aluminum-doped Hf<sub>0.5</sub>Zr<sub>0.5</sub>O<sub>2</sub> in the polar Pca2_1 phase, Al on 6.25% of cation sites with compensating V_O on 1.56% of O sites, clamped to the polar phase's (001) plane at -1% biaxial strain, in its own lowest orientation, one quasi-random Hf15Zr15Al2O63 cell | r2SCAN+rVV10 | effective coordination number of Al 5.1 | mean bond length of Al 1.907 Å | effective coordination number of Hf 6.7 | mean bond length of Hf 2.121 Å | effective coordination number of Zr 6.6 | mean bond length of Zr 2.129 Å